DFT results

Within HISS, a tetragonal AgCu4Al2(100) slab (No. 139) (6.0 Å thick film) (remark: doubtful: it includes the strain energy of another functional's geometry) is found to have a surface energy of 1.5 J/m2.
a tetragonal Ir4Al(110) slab (No. 87) (8.5 Å thick film) was studied in optPBE-vdW, where its surface energy equals 2.8 J/m2.
Within HSE06, a tetragonal FrNaH2(100) slab (No. 129) (9.0 Å thick film) is found to have a surface energy of 0.2 J/m2.
Within AM05, an orthorhombic InAlN2(010) slab (No. 33) (10.0 Å thick film) (remark: doubtful: it includes the strain energy of another functional's geometry) is found to have a surface energy of 1.9 J/m2.
Within N12, an orthorhombic LiFeN(100) slab (No. 31) (4.3 Å thick film) (remark: doubtful: it includes the strain energy of another functional's geometry) is found to have a surface energy of 1.8 J/m2.
Within PBEsol, the (100) surface of Cu3In (I4/mmm) (3.8 Å film) is found to have a surface energy of 1.3 J/m2.
Within HISS, a trigonal Ti6N2O(10-10) slab (No. 162) (8.9 Å thick film) (remark: doubtful: it includes the strain energy of another functional's geometry) is found to have a surface energy of 3.0 J/m2.
a half-Heusler ZrIrAs(110) slab (17.2 Å thick film) was studied in r²SCAN+SOC (remark: doubtful: it includes the strain energy of another functional's geometry), where its surface energy equals 1.8 J/m2.
The (100) surface of Sr2Pt2Pd2P3 (I-4m2) (8.3 Å film) was studied in SOGGA (remark: doubtful: it includes the strain energy of another functional's geometry), where its surface energy equals 1.3 J/m2.
Within PBEsol, a hexagonal HfMn6Sn6(10-11) slab (No. 191) (4.1 Å thick film) is found to have a surface energy of 1.4 J/m2.
Within r2SCAN, a hexagonal Zr3Ru2NiGa3(10-10) slab (No. 189) (18.4 Å thick film) is found to have a surface energy of 2.1 J/m2.
Within PBEsol, the (110) surface of PtNi2CuAl4 (P4mm) (10.3 Å film) is found to have a surface energy of 1.5 J/m2.